First-principles data

a-Si$_{3}$N$_{4}$ with 4.3 NH$_{2}$/nm² and 4.3 NH/nm², inhibitor layer of octylphosphonic acid (bound by OctPO3H2 + NH2* → PC8H18O3* + NH3), 1.16 nm² cell, 0.9 molecules per nm²
functional: r2SCAN+rVV10
remark: one patch of a glass that a learned potential made; the slab has a lower form
fraction of the surface shadowed by the molecules' van der Waals spheres: 0.54
diameter of the widest gap between adsorbed molecules: 4.3 Å
mean height of the topmost atoms of the molecules above the surface: 4.0 Å

amorphous HfO$_{2}$ with 6.7×10¹⁴ OH/cm², reaction Hf(MeCp)2Me2 → Hf(MeCp)2Me* + Me* (Hf(MeCp)2Me2 = dimethylbis(methylcyclopentadienyl)hafnium), 1.19 nm² cell, gas at 10 Pa
functional: transition-state theory on optB88-vdW//r2SCAN+rVV10
remark: r2SCAN+rVV10 missed its lab check on sticking probabilities; a lower path may exist; crowded by its periodic images; one patch of a glass that a learned potential made; other bonds change too; the product can fall back, so it assumes a further step that takes 1 s; with estimated vibrations
log10 of the net rate per site in s⁻¹ at 150 °C, ignoring competing reactions: -7.0
log10 of the net rate per site in s⁻¹ at 250 °C, ignoring competing reactions: -5.3
log10 of the net rate per site in s⁻¹ at 350 °C, ignoring competing reactions: -6.8
log10 of the net rate per site in s⁻¹ at 450 °C, ignoring competing reactions: -8.0

H abstraction from adsorbed 1,3-CHD by the Ru(10$\bar{1}$1) surface to form cyclo[CH$_{2}$CHCHCHCHCH]* and H*, chd: 1,3-cyclohexadiene
functional: rev-vdW-DF2
remark: not checked against measurements
ΔE of reaction with adsorbates at infinite separation: -0.67 eV

Si dangling bond back-bonded to two Si and one O near the interface of the HfO$_{2}$/SiO$_{2}$/Si(001) stack, 0.6 Å into the Si from interface 1, the upper (001) face of Si against SiO2, total charge 0, reaction: Si-F + H2O → Si-OH + HF
functional: HSE
remark: one path at one site in one model; not checked against measurements
forward reaction barrier: 1.27 eV
energy of the transition state relative to the final state: 2.86 eV
energy difference between final and initial states, E$_{f}$ − E$_{i}$: -1.59 eV

Ti atom inserted into amorphous Ru$_{80}$P$_{20}$, relaxed from the largest voids, mean over sites
functional: r²SCAN
remark: not checked against measurements; a learned potential made the glass
solution energy relative to bulk Ti: -1.12 eV

adsorbed cobalt cluster of 5 atoms on the clean Ta-terminated θ-TaN(0001) surface, lowest form found, unreacted with the surface
functional: RPBE
remark: the same calculation in r2SCAN+rVV10 missed its lab check
per-atom dissociation energy of the supported cluster into isolated adatoms: -0.04 eV
energy to remove one atom from the cluster as an isolated adatom: 0.05 eV
E/atom above the bulk metal: -0.04 eV
mean adsorption energy per atom relative to free atoms (positive = exothermic): 4.39 eV
energy cost of dividing into two surface-bound clusters with 3 and 2 atoms: 0.02 eV

α-quartz SiO2 (P3221), C on Si's site next to interstitial O, charge 0, C1 symmetry
functional: RPBE at r2SCAN's lattice
mean separation of the defect's carbon atom from 4 neighbouring oxygen atoms: 1.401 Å
O–C bond distance (4th shortest at the defect centre): 1.419 Å

indium phosphide (InP) (F$\bar{4}$3m), in uniaxial strain normal to (110), lateral lattice held
functional: r²SCAN
dilatation at 1.2% applied strain in tension: 1.2 %
dilatation at 3% applied strain in tension: 3.0 %
dilatation at 6% applied strain in tension: 6.0 %
dilatation at 9% applied strain in tension: 9.0 %
dilatation at 12% applied strain in tension: 12.0 %
dilatation at 15% applied strain in tension: 15.0 %

dissociative electron attachment to gas-phase RhCl2(OH) yielding RhCl(OH)⁻ + Cl
functional: r2SCAN-D4//ωB97X-D3(BJ)
remark: not checked against measurements; a ground state's spin is unsure
thermodynamic threshold energy at 0 K: 0.17 eV

a-InGaZnO (In:Ga:Zn = 1:3:2), In atom (neighbours O at 2.13, 2.16, 2.17 and 2.37 Å; nearest metal Ga at 3.19 Å; 2.07 Å from the defect) with the most spin in its sphere at an O vacancy (charge +1; the missing O was bonded to 1 In and 2 Ga; nearest metals In at 2.1 Å, Ga at 2.1 Å, Ga at 2.8 Å, Ga at 3.2 Å and Ga at 3.3 Å)
functional: HSE06 on r2SCAN geometries
remark: not checked against measurements; a learned potential made the glass; it may ionize in a larger cell; this method's Ga and In couplings were 30 to 70% too small in two measured radicals; the isotropic part lacks core polarization; this form is never the stable one in HSE06
isotropic ¹¹⁵In HFCC: 5333 MHz
principal value of A(¹¹⁵In) with the smallest magnitude: 5279 MHz
intermediate-magnitude principal value of the ¹¹⁵In hyperfine tensor: 5284 MHz
largest-magnitude principal value of the ¹¹⁵In hyperfine tensor: 5437 MHz

oxygen vacancy, amorphous InGaZnO$_{4}$, 3 K/ps cooling, mean over 3 sites with 2 In + 1 Ga around the O site, Fermi level at the conduction band minimum, against ½O2
functional: HSE
remark: a learned potential made the glass; not checked against measurements; some of its traps are shallow in r2SCAN, and may ionise in a larger cell
defect formation energy, q = 0: 3.23 eV

AlH adsorbed on Ir(111)
functional: optB88-vdW//rev-vdW-DF2
remark: the same calculation in rev-vdW-DF2 missed its lab check
formation energy with respect to solid Al and gas-phase H$_{2}$: -1.80 eV

reaction Ti(N(CH3)2)* + H* → Ti* + HN(CH3)2* on Si/Ti-terminated C54-TiSi2(131) (axes a < b < c)
functional: harmonic transition-state theory on RPBE//rev-vdW-DF2
lg(k$_{f}$/s⁻¹) at 200 °C, site-normalised, unit coverages: -0.5
lg(k$_{f}$/s⁻¹) at 300 °C, site-normalised, unit coverages: 1.9
lg(k$_{f}$/s⁻¹) at 400 °C, site-normalised, unit coverages: 3.5
300 °C reverse rate constant per site at unit coverages, log10(k/s⁻¹): 4.9

CuAl2 (I4/mcm), Mg on Cu's site, rich limits set by the pure elements or spontaneous vacancies, ignoring other compounds
functional: PBEsol on r2SCAN geometries
remark: not checked against measurements
Mg impurity formation energy in the Cu-rich limit, referenced to bulk Mg: 1.67 eV
Mg impurity formation energy in the Al-rich limit, referenced to bulk Mg: 1.14 eV

tetragonal (P42/nmc) HfO2 with N on 1.56% of the anion sites and F on 1.56% of the anion sites, stress-free, Hf32O62NF cell
functional: r2SCAN+rVV10
remark: not checked against measurements
mean optical dielectric constant: 4.78

a-InGaZnO (In:Ga:Zn = 5:1:6), In atom (bonded to 4 O; 3.43 Å from the defect) at an O vacancy holding one H (charge -1; as H on metal; the missing O was bonded to 2 In and 2 Zn; nearest metals Zn at 1.8 Å, In at 2.0 Å, Zn at 2.3 Å, In at 2.7 Å and In at 3.7 Å)
functional: LAK on r2SCAN geometries
remark: such values missed their lab check, which had only other elements; a learned potential made the glass; it may ionize in a larger cell; metals trap two of the electrons, and in HSE06 such forms are almost never as stable as charge +1; the sign means little, as η is near 1
¹¹⁵In C_Q: -222 MHz